DFT results

[r2SCAN] ScZnIn intermetallic in P6_3mc: formation energy from the elements = -0.49 eV/atom
[PBEsol] Ga2AlAsP2 in C2221: formation energy from the elements = -0.42 eV/atom